Crystal  System  Functional  Remark  Result
chlorinated α-Al2O3(0001), with 5.1 terminal Cl and 5.1 bridging OH per nm²  recoil ejection of OH from the surface, kick along the outward normal to the group OH as a whole, which has 3 O-Al bonds to the surface and whose O lies 2.63 Å below the highest atom, 1.37 nm² cell at 0 K  r2SCAN  not checked against measurements  frozen-fragment dissociation energy for loss of neutral OH 7.00 eV
monoclinic HfO2(-111) with a hydroxylated surface of 2.3 μ1-OH and 2.3 bridging OH per nm², in which 3.1 OH per nm² were replaced by Cl  recoil ejection of HfCl2 from the surface, whole-group outward normal kick of HfCl2 (shared ligands counted), surface bonds 5 Hf-O + 3 Cl-Hf, Hf depth 1.83 Å below the highest atom, 1.31 nm² cell at 0 K  PBEsol on r²SCAN geometries  not checked against measurements  frozen-fragment dissociation energy for loss of neutral HfCl2 19.41 eV
initially adsorbate-free Cu(100) slab with Cl added at an areal density of 1.0 nm⁻²  recoil ejection of Cu from the surface, surface-normal outward recoil, Cu with 8 Cu-Cu / 1 Cu-Cl bonds to the surface, 1.67 Å below the topmost atom, lateral cell 1.01 nm², 0 K  RPBE on r²SCAN geometries  the same calculation in r2SCAN missed its lab check on differences between elements' cohesive energies  frozen-geometry removal energy E_rem of neutral Cu 3.23 eV
initially adsorbate-free Mo(110) slab with S added at an areal density of 3.6 nm⁻²  recoil ejection of Mo from the surface, surface-normal outward recoil, Mo with 10 Mo-Mo / 1 Mo-S bonds to the surface, 1.68 Å below the topmost atom, lateral cell 0.84 nm², 0 K  RPBE on r²SCAN geometries  the same calculation in r2SCAN missed its lab check on differences between elements' cohesive energies  frozen-geometry removal energy E_rem of neutral Mo 7.13 eV